1. polar Pca2₁ phase of HfO₂ with 12.5 cat.% Gd and 12.5 cat.% Nb, stress-free, one Hf₂₄Gd₄Nb₄O₆₄ SQS, homogeneous ferroelectric reversal, oxygen shifting across the cation planes via the Pbcm phase: LDA (remark: not checked against measurements) switching barrier Eb 133.0 meV per formula unit, energy of the switched state relative to the initial state, with the dopant sites unchanged 0.9 meV per formula unit, half the switched polarization along c 66.5 μC cm⁻²
2. polar orthorhombic (Pca21) Hf0.5Zr0.5O2 with Ga on 6.25% of the cation sites and compensating vacancies on 1.56% of the O sites, (001) film at -1% biaxial strain, one quasi-random Hf15Zr15Ga2O63 cell, uniform polarization reversal with oxygen crossing the cation planes, through Pbcm: r²SCAN (remark: not checked against measurements) switching barrier Eb 147.1 meV per formula unit, energy of the switched state relative to the initial state, with the dopant sites unchanged 8.1 meV per formula unit, half the switched polarization along c 71.3 μC cm⁻²
3. wurtzite GaN co-doped with Ca (16.7% of cation sites) and Si (16.7% of cation sites), zero pressure, single Ga₃₂Ca₈Si₈N₄₈ SQS realization, lowest switching path found with all atoms free to move independently, 48 f.u.: HSE06 on r²SCAN+rVV10 geometries (remark: not checked against measurements) switching barrier Eb 82.6 meV per formula unit
4. wurtzite AlN with Lu on 8.33% of the cation sites, (0001) film at +2% biaxial strain, one quasi-random Al44Lu4N48 cell, lowest unconstrained path found for polarization reversal in 48 formula units: LDA (remark: not checked against measurements) switching barrier Eb 71.6 meV per formula unit
5. polar orthorhombic HfO₂ (space group 29) with cation-site Cd at 6.25% and compensating O vacancies on 3.12% of the O sublattice, zero external stress, one special quasi-random Hf₃₀Cd₂O₆₂ cell, domain-wall-free switching with interchange of the spacer and polar layers: PBEsol (remark: not checked against measurements) switching barrier Eb 70.4 meV per formula unit, energy of the switched state relative to the initial state, with the dopant sites unchanged 40.2 meV per formula unit, half the switched polarization along c 49.1 μC cm⁻²
6. wurtzite AlN doped with 25% Sc on the cation sites, (0001) thin film, +1% epitaxial strain, one Al₃₆Sc₁₂N₄₈ SQS supercell, lowest unconstrained path found for ferroelectric switching of 48 f.u.: r²SCAN (remark: not checked against measurements) switching barrier Eb 69.3 meV per formula unit
7. wurtzite AlN co-doped with Mg (16.7% of cation sites) and Ta (8.33% of cation sites), (0001) thin film, -2% epitaxial strain, one Al₃₆Mg₈Ta₄N₄₈ SQS supercell, lowest unconstrained path found for ferroelectric switching of 48 f.u.: HSE06 on r²SCAN+rVV10 geometries (remark: not checked against measurements) switching barrier Eb 86.5 meV per formula unit
8. polar orthorhombic Hf₀.₅Zr₀.₅O₂ (space group 29) with cation-site Al at 6.25% and compensating O vacancies on 1.56% of the O sublattice, uniform switching through the tetragonal structure, (001) film, ε_biax = 0%, one quasirandom Hf₁₅Zr₁₅Al₂O₆₃ cell: HSE06 on r²SCAN+rVV10 geometries (remark: not checked against measurements; the tetragonal structure is distorted) switching barrier Eb 44.2 meV per formula unit
9. w-AlN:(Be,O) with Be substituting 2.08% of cations and O substituting 2.08% of anions, σ = 0, Al₄₇BeN₄₇O SQS (one configuration), homogeneous P reversal, wurtzite → h-BN-like → inverted wurtzite: HSE06 on r²SCAN+rVV10 geometries (remark: not checked against measurements) switching barrier Eb 223.7 meV per formula unit
10. wurtzite Al₀.₇₅Sc₀.₂₅N doped with 16.7% Y on the cation sites, ε = -1% (biaxial), (0001) film, Al₂₈Sc₁₂Y₈N₄₈ SQS supercell, collective wurtzite-to-wurtzite inversion via the layered-hexagonal geometry: LDA (remark: not checked against measurements) switching barrier Eb 241.7 meV per formula unit, energy of the switched state relative to the initial state, with the dopant sites unchanged -2.1 meV per formula unit
11. polar orthorhombic HfO₂ (space group 29) with cation-site Sr at 3.12% and compensating O vacancies on 1.56% of the O sublattice, uniform switching through the tetragonal structure, (111) film, ε_biax = -1%, one quasirandom Hf₃₁SrO₆₃ cell: HSE06 on r²SCAN+rVV10 geometries (remark: not checked against measurements; the tetragonal structure is distorted) switching barrier Eb 59.1 meV per formula unit
12. Sn-substituted Pca2₁ Hf₀.₅Zr₀.₅O₂, 12.5% of cation sites, zero external stress, one special quasi-random Hf₁₄Zr₁₄Sn₄O₆₄ cell, domain-wall-free switching with interchange of the spacer and polar layers: HSE06 on r²SCAN+rVV10 geometries (remark: not checked against measurements; may be too low, as this method's own top may lie elsewhere) switching barrier Eb 8.0 meV per formula unit
13. polar orthorhombic HfO₂ (space group 29) with cation-site Ba at 3.12% and compensating O vacancies on 1.56% of the O sublattice, uniform switching through the tetragonal structure, (001) film, ε_biax = -1%, one quasirandom Hf₃₁BaO₆₃ cell: LDA (remark: not checked against measurements) switching barrier Eb 88.0 meV per formula unit, energy of the switched state relative to the initial state, with the dopant sites unchanged 53.5 meV per formula unit, half the switched polarization along c 53.0 μC cm⁻²
14. wurtzite GaN with Sc on 41.7% of the cation sites, with the dopants confined to every second basal plane, stress-free, Ga28Sc20N48 cell, uniform polarization reversal through the layered hexagonal structure: PBEsol (remark: not checked against measurements) switching barrier Eb 137.4 meV per formula unit, energy of the switched state relative to the initial state, with the dopant sites unchanged 0.2 meV per formula unit
15. Ce-substituted Pca2₁ HfO₂, 6.25% of cation sites, uniform switching through the tetragonal structure, (111) film, ε_biax = +3%, one quasirandom Hf₃₀Ce₂O₆₄ cell: HSE06 on r²SCAN+rVV10 geometries (remark: not checked against measurements; the tetragonal structure is distorted) switching barrier Eb 30.6 meV per formula unit
16. polar orthorhombic (Pca21) ZrO2 with Sc on 6.25% of the cation sites and compensating vacancies on 1.56% of the O sites, (111) film at -3% biaxial strain, one quasi-random Zr30Sc2O63 cell, uniform polarization reversal through the tetragonal structure: r²SCAN+rVV10 (remark: not checked against measurements; the path passes a structure below both polar states) switching barrier Eb 15.4 meV per formula unit
17. Ti-substituted Pca2₁ Hf₀.₅Zr₀.₅O₂, 6.25% of cation sites, (111) film, -3% biaxial strain, Hf₁₅Zr₁₅Ti₂O₆₄ SQS cell, homogeneous polarization switching via Pbcm with O crossing the cation planes: LDA (remark: not checked against measurements) switching barrier Eb 101.0 meV per formula unit, energy of the switched state relative to the initial state, with the dopant sites unchanged -3.4 meV per formula unit, half the switched polarization along c 64.2 μC cm⁻²
18. polar orthorhombic HfO₂ (space group 29) with cation-site Mg at 3.12% and compensating O vacancies on 1.56% of the O sublattice, (001) film, -3% biaxial strain, Hf₃₁MgO₆₃ SQS cell, homogeneous polarization switching via Pbcm with O crossing the cation planes: LDA (remark: not checked against measurements) switching barrier Eb 110.9 meV per formula unit, energy of the switched state relative to the initial state, with the dopant sites unchanged -0.1 meV per formula unit, half the switched polarization along c 66.2 μC cm⁻²
19. wurtzite AlN with Sc on 12.5% of the cation sites, stress-free, one quasi-random Al42Sc6N48 cell, uniform polarization reversal through the layered hexagonal structure: r²SCAN+rVV10 (remark: not checked against measurements) switching barrier Eb 164.5 meV per formula unit, energy of the switched state relative to the initial state, with the dopant sites unchanged 1.2 meV per formula unit
20. Hf₀.₅Zr₀.₅O₂ in the polar orthorhombic Pca2_1 structure with Y replacing 6.25% and Ce replacing 3.12% of the cations, charge-balanced by vacancies on 1.56% of the O sites, stress-free, one Zr₁₅Hf₁₄Y₂CeO₆₃ SQS, homogeneous ferroelectric reversal, oxygen shifting across the cation planes via the Pbcm phase: PBEsol (remark: not checked against measurements) switching barrier Eb 146.7 meV per formula unit, energy of the switched state relative to the initial state, with the dopant sites unchanged 14.6 meV per formula unit, half the switched polarization along c 68.0 μC cm⁻²
21. wurtzite AlN with B on 8.33% of the cation sites and Lu on 8.33% of the cation sites, stress-free, one quasi-random Al40B4Lu4N48 cell, lowest unconstrained path found for polarization reversal in 48 formula units: LDA (remark: not checked against measurements) switching barrier Eb 81.6 meV per formula unit
22. wurtzite AlN with Be on 6.25% of the cation sites and compensating vacancies on 2.08% of the N sites, stress-free, one quasi-random Al45Be3N47 cell, uniform polarization reversal through the layered hexagonal structure: PBEsol (remark: not checked against measurements) switching barrier Eb 158.3 meV per formula unit, energy of the switched state relative to the initial state, with the dopant sites unchanged -0.5 meV per formula unit, half the switched polarization along c 129.2 μC cm⁻²
23. polar orthorhombic (Pca21) ZrO2 with Si on 6.25% of the cation sites, (001) film at -2% biaxial strain, one quasi-random Zr30Si2O64 cell, uniform polarization reversal with oxygen crossing the cation planes, through Pbcm: PBEsol (remark: not checked against measurements) switching barrier Eb 129.7 meV per formula unit, energy of the switched state relative to the initial state, with the dopant sites unchanged 0.9 meV per formula unit, half the switched polarization along c 77.7 μC cm⁻²
24. wurtzite GaN co-doped with Zn (33.3% of cation sites) and Nb (16.7% of cation sites), zero pressure, single Ga₂₄Zn₁₆Nb₈N₄₈ SQS realization, lowest switching path found with all atoms free to move independently, 48 f.u.: r²SCAN (remark: not checked against measurements) switching barrier Eb 52.9 meV per formula unit
25. wurtzite GaN with B on 4.17% of the cation sites, (0001) film at +3% biaxial strain, one quasi-random Ga46B2N48 cell, uniform polarization reversal through the layered hexagonal structure: PBEsol (remark: not checked against measurements) switching barrier Eb 402.8 meV per formula unit, energy of the switched state relative to the initial state, with the dopant sites unchanged 0.0 meV per formula unit
26. wurtzite ZnO co-doped with Li (4.17% of cation sites) and Ga (4.17% of cation sites), zero pressure, single Zn₄₄Li₂Ga₂O₄₈ SQS realization, lowest switching path found with all atoms free to move independently, 48 f.u.: LDA (remark: not checked against measurements) switching barrier Eb 62.4 meV per formula unit
27. wurtzite Al₀.₇₅Sc₀.₂₅N with Ca on 6.25% of the cation sites and compensating vacancies on 2.08% of the N sites, σ = 0, Al₃₃Sc₁₂Ca₃N₄₇ SQS (one configuration), homogeneous P reversal, wurtzite → h-BN-like → inverted wurtzite: PBEsol (remark: not checked against measurements) switching barrier Eb 59.8 meV per formula unit, energy of the switched state relative to the initial state, with the dopant sites unchanged 15.4 meV per formula unit, half the switched polarization along c 99.8 μC cm⁻²
28. polar orthorhombic ZrO₂ (space group 29) with cation-site Lu at 6.25% and compensating O vacancies on 1.56% of the O sublattice, stress-free, one Zr₃₀Lu₂O₆₃ SQS, homogeneous ferroelectric reversal, oxygen shifting across the cation planes via the Pbcm phase: PBEsol (remark: not checked against measurements) switching barrier Eb 139.7 meV per formula unit, energy of the switched state relative to the initial state, with the dopant sites unchanged 2.0 meV per formula unit, half the switched polarization along c 66.2 μC cm⁻²
29. polar orthorhombic HfO₂ (space group 29) with cation-site Er at 12.5% and compensating O vacancies on 3.12% of the O sublattice, zero pressure, single Hf₂₈Er₄O₆₂ SQS realization, lowest switching path found with all atoms free to move independently, 32 f.u.: PBEsol (remark: not checked against measurements; its saddle is one of uniform reversal) switching barrier Eb 33.2 meV per formula unit
30. wurtzite AlN doped with Sc (41.7% of all cation sites), with the dopants filling adjacent c-planes in sequence, Al₂₈Sc₂₀N₄₈ cell relaxed to zero stress, P reversal in 48 f.u., lowest-energy path obtained with no constraints imposed: r²SCAN (remark: not checked against measurements; its saddle is one of uniform reversal) switching barrier Eb 54.0 meV per formula unit
31. polar orthorhombic ZrO₂ (space group 29) with cation-site Sr at 3.12% and compensating O vacancies on 1.56% of the O sublattice, (001) thin film, in-plane biaxial strain -3%, one Zr₃₁SrO₆₃ quasirandom supercell, homogeneous ferroelectric switching along the polar/spacer layer-exchange path: r²SCAN+rVV10 (remark: not checked against measurements) switching barrier Eb 56.8 meV per formula unit, energy of the switched state relative to the initial state, with the dopant sites unchanged 31.5 meV per formula unit, half the switched polarization along c 58.4 μC cm⁻²
32. Si-substituted Pca2₁ ZrO₂, 3.12% of cation sites, stress-free, one Zr₃₁SiO₆₄ SQS, homogeneous ferroelectric reversal, oxygen shifting across the cation planes via the Pbcm phase: HSE06 on r²SCAN+rVV10 geometries (remark: not checked against measurements) switching barrier Eb 175.0 meV per formula unit